First-principles data

At the rev-vdW-DF2 level, CH3CHOH adsorbed on Co(0001) shows a shortest C-Co distance (adsorbate C, surface Co) of 2.03 angstrom, a shortest H-Co distance (adsorbate H, surface Co) of 1.84 angstrom, a shortest O-Co distance (adsorbate O, surface Co) of 2.11 angstrom, a r_max(C–H), adsorbate-internal bonds of 1.15 angstrom, a C-C bond length of the adsorbed species of 1.52 angstrom and an intramolecular C–O bond length of the adsorbed species of 1.48 angstrom.